Computed values

| compound | system | functional | remark | E_b (positive = bound) vs. 2 isolated interstitial F atoms 4.2 Å into a-Al2O3, E_F at the VBM of a-InGaZnO4 [eV] | F binding energy, positive when bound, referenced to 2 separate F_i 4.2 Å into a-Al2O3, E_F at mid-gap of a-InGaZnO4 [eV] | dissociation energy into 2 separate interstitial F atoms 4.2 Å into amorphous Al2O3 (positive if bound), Fermi level at the conduction band minimum of amorphous InGaZnO4 [eV] |
|---|---|---|---|---|---|---|
| V_O + 2 F near the a-Al2O3/a-InGaZnO4 interface | 1.4 Å into the amorphous Al2O3 from interface 2 | HSE06 hybrid DFT | one site in one model; a nearby site is lower; a lower state of another sort isn't counted; a lower structure may be missing; not checked against measurements | 2.21 | 2.21 | 2.21 |